We ran r²SCAN on layered perovskite Sr2MoO4 in I4/mmm and found that its net magnetic moment is 0.0 μB/atom.
When Nb₃Si₂ in P4/mbm is calculated with r2SCAN+rVV10, the width of the hyperbolic range of photon energy is 0.00 eV, the chroma C* is 5, the lightness L* is 77, the redness a* is 2, the yellowness b* is 4 and the least plasma energy over polarisations is 3.06 eV.
When NaPb₂IO₆ in P2₁/c is calculated with r2SCAN+rVV10, the formation energy is -1.1 eV/atom.
We ran r²SCAN on Y₂SnSe in R3̄m and found that its share of sunlight that a flat surface absorbs is 59 %, its plasmonic quality −ε1/ε2 at 633 nm is 0.00, its reflectance at 633 nm is 40 %, its transmittance of daylight through a film 10 nm thick is 37 %, its contrast of the reflectance between polarisations at 633 nm is 8 points and its mean ε2 of the transitions between bands from 800 to 2500 nm is 13.8.